First-principles data

Q: What does r2SCAN meta-GGA give for BiZr2O2 (space group I4/mmm)?
A: The volume is 16.3 Å3/atom.

Q: What does r2SCAN+rVV10 give for Ni5SbTe2 (space group I4/mmm)?
A: The total magnetic moment per atom is 0.00 Bohr magnetons per atom.

Task: estimate the r2SCAN meta-GGA result for the hexagonal epsilon-niobium mononitride (10-12) surface.
Answer: surface formation energy 1.84 J/m^2

Q: What does r2SCAN+D4 give for the Sb2TeS2 (101) surface (space group Pnma) (remark: perhaps lowered by a distortion)?
A: The surface formation energy is 0.16 J/m^2.

Q: What does r2SCAN meta-GGA give for the (001) surface of Fe3Cu2Au3 (space group P4/mmm)?
A: The E_vac − EF is 4.88 eV.

Q: What does r2SCAN+DMFT at 600 K with no U on the anions and a fixed double counting, paramagnetic, from the conductivity under 0.5 eV give for LiCu2Mn6Te9 (space group Imm2) (double counting: fixed, bands: r2scan, kelvin: 600, wavelength: 5000)?
A: The effective plasma frequency ωp from the DMFT optical spectral weight below 0.5 eV is 2.19 eV.

Q: What does r2SCAN+rVV10 give for copper aluminum telluride (space group R3m)?
A: The volume is 26.2 Å3/atom.

Q: What does r2SCAN meta-GGA give for the KAgTa2Si4O14 (001) surface (space group Cmm2)?
A: The surface formation energy is 0.57 J/m^2.

Task: estimate the HSE06 hybrid DFT result for AlTa7O19 (space group C2/m).
Answer: calculated energy band gap 4.18 eV

Task: estimate the r2SCAN+rVV10 result for La2Ga2As (space group R-3m).
Answer: volume 25.9 Å3/atom

Task: estimate the AMSET without the carriers' screening of phonons (r2SCAN's bands fitted to HSE06's, with spin-orbit coupling) result for Bi6TeO12 (space group P-1).
Answer: fraction of electron scattering due to polar phonons in the pure crystal at 900 K 97 %, thermoelectric power factor (PF) anisotropy ratio, best/worst axis, with electron doping optimised for the best axis (AMSET, T = 900 K) 5.0, maximum n-type power factor along the best axis at 900 K (AMSET) 4.8 μW/(cm K²), electrical conductivity σ calculated with AMSET for 10¹⁹ cm⁻³ electron doping at 900 K 3 S/cm and electron mobility at n = 10¹⁹ cm⁻³ and 900 K (AMSET) 2 cm²/(V s)

Q: What does r2SCAN meta-GGA give for CaMgNi4 (space group F-43m)?
A: The total magnetic moment per atom is 0.23 Bohr magnetons per atom.

Task: estimate the DD-r2SCANH with spin-orbit coupling result for InGaSe3 (space group Cc).
Answer: DD-r2SCANH minimum direct gap minus fundamental gap 0.00 eV

Task: estimate the r2SCAN meta-GGA result for In2Ga3O7 (space group C2/m).
Answer: bulk modulus B0 163 GPa

Q: What does r2SCAN meta-GGA give for the MgHfAgB3 (0001) surface (space group R-3m)?
A: The surface formation energy is 0.87 J/m^2.

Q: What does r2SCAN meta-GGA give for La8BiS7 (space group Fm-3m)?
A: The total magnetic moment per atom is 0.00 Bohr magnetons per atom.